Computed values

BEEF-vdW on rev-vdW-DF2 geometries gives an ordered monolayer of the phosphonic acid C6H6F9O3P (R-PO(OH)2 → RPO3H* + ½ H2, R = 1H,1H,2H,2H-perfluorohexyl) on bare Rh(111) surface (remark: not checked against measurements; a small difference, which magnifies errors) a reaction energy per added molecule (on going from 2.30 to 2.68 per nm², negative if favourable) of -3.0 eV and a reaction energy per added molecule (on going from 2.68 to 3.22 per nm², negative if favourable) of -1.2 eV.
r2SCAN molecular dynamics predicts that one impact of a neutral 25 eV Ar atom on F-bearing amorphous SiO2, rearranged (incident along the normal, aimed at a point 0.1 Å from the highest atom, which is F, on a line that passes 0.10 Å from F 0.8 Å above the top and 1.02 Å from Si 0.4 Å below the top, slab at 0 K, depths below the host's highest atom, negative above it) (remark: one trajectory, not a mean; a learned potential made the glass) has a distance from the projectile to its nearest atom (at 1.2 fs) of 3.22 Å, a distance from the projectile to its nearest atom (at 7.1 fs) of 2.57 Å, a distance from the projectile to its nearest atom (at 13.1 fs) of 1.94 Å, a distance from the projectile to its nearest atom (at 20 fs) of 1.54 Å, a distance from the projectile to its nearest atom (at 41.5 fs) of 2.89 Å and a distance from the projectile to its nearest atom (at 74.8 fs) of 3.09 Å.
r2SCAN-D4/SMD//B3LYP-D4 predicts that the cleavage of the Si–N bond by aqueous F⁻ in the SiF3-N(CH3)SiH3 cluster model of SiCN (with 3 extra explicit water molecules and 1 M etchant, via an associative route) (remark: this method missed its lab check; no saddle was found, so a constrained structure stands in for it; in ωB97M-V/SMD it lies below a neighboring minimum, so is no barrier from that side) has a Gibbs energy of the first transition state relative to the separated reactants (Si-F forms, 25 °C) of 28.9 kJ/mol.
DFT-LDA predicts that O-deficient, Y-doped monoclinic HfO2 (P21/c), 6.25% of cation sites holding Y and 1.56% of O sites empty for charge neutrality (film constrained in plane to the (001) net of the polar phase, biaxially strained by 0%, own lowest-energy orientation, alloy modeled by one Hf30Y2O63 SQS) (remark: not checked against measurements) has an energy relative to the polar Pca21 film of -32.5 meV per formula unit.
r2SCAN on r2SCAN+rVV10 geometries gives the reaction Ge-Ge + H2O → Ge-OH + H-Ge of one molecule with one Ge-Ge bond in glassy GeSe (for a typical Ge–Ge bond of 2.56 Å, with 1 Se and 2 Ge neighbors on the attacked atom and 1 Se and 3 Ge on the leaving atom, whose other bonds make angles of 98°, 128° and 132° with this bond) (remark: the same calculation in r2SCAN+rVV10 missed its lab check on reaction energies; a learned potential made the glass; the attacked bond doesn't fully break; includes a lasting rearrangement of the glass) a reaction energy (from the free gas and the empty glass, negative if favourable) of 0.72 eV.
r2SCAN+rVV10 gives a parallel bilayer of GaSe-type GaTe sliding from AbbA BccB to AbbA CaaC stacking (sites lettered from the bottom, anions in capitals) (remark: not checked against measurements) a change in the electrostatic potential step (vacuum above minus below) of 78.8 mV, a switchable 2D polarization (half the magnitude of the change in the vertical dipole per area) of 0.349 pC/m, an interlayer binding energy of 14.49 meV/Å², a sliding barrier of 17.73 meV per unit cell, a sliding barrier per area of 1.240 meV/Å² and a 2D elastic constant C11 of one layer of 69.0 N/m.
HSE predicts that an O interstitial near where Al2O3 meets the (0001) face of GaN (0.1 Å into the amorphous Al2O3 from interface 2, the N face, (000-1), of GaN against Al2O3, bonded to 3 Al at charge 0, bonded to 3 Al at charge -2) (remark: one site in one model; a metastable level; includes a wider rearrangement of the stack; the defect moves or rebonds away from this site; not converged with the cell's size; its depth differs with its charge; this method missed its lab check; includes rebonding) has a vertical level above valence band of GaN (charge -1 to -2) of 3.32 eV, a relaxation energy after the vertical transition (charge -1 to -2) of 2.22 eV and a mass-weighted displacement ΔQ between the charge states (-1/-2) of 6.5 amu^½ Å.
r²SCAN gives a Zn atom (neighbours O at 1.92, 1.97, 2.20 and 2.48 Å; H at 1.66 Å; nearest metal Zn at 2.75 Å; 1.66 Å from the defect) at an O vacancy holding one H (charge +1; as H on metal; the missing O was bonded to 5 Zn; nearest metals Zn at 1.9 Å, Zn at 2.0 Å, Zn at 2.1 Å, Zn at 2.4 Å and Zn at 2.5 Å) in amorphous In-Zn-O with In:Zn = 1:2 (remark: such values missed their lab check; a learned potential made the glass) a quadrupole coupling C_Q of ⁶⁷Zn of 29.0 MHz and a field-gradient asymmetry η of 0.41.